DFT results

Ge dangling bond back-bonded to two Ge and one O near the GeO2/Ge(001) interface, 0.9 Å into the Ge from interface 1, total charge 0, reaction: Ge-H + NH3 → Ge-NH2 + H2 | HSE (remark: one path at one site in one model; the bonds that change differ from those named; an end point may not be fully relaxed; may include a change elsewhere in the stack; the path dips below its start; not checked against measurements) | energy of the initial state relative to the neutral passivated site alone and NH3 in the gas 0.73 eV
•Si≡Si3 defect near the HfO2/Si(001) interface, 0.6 Å into the Si from interface 1, the upper (001) face of Si against HfO2, total charge 0, reaction: Si-H + NH3 → Si-NH2 + H2 | HSE (remark: one path at one site in one model; the bonds that change differ from those named; not checked against measurements) | energy of the initial state relative to the neutral passivated site alone and NH3 in the gas 1.00 eV | energy of the transition state relative to the neutral passivated site alone and NH3 in the gas 1.33 eV | energy of the final state relative to the neutral passivated site alone and NH3 in the gas 0.83 eV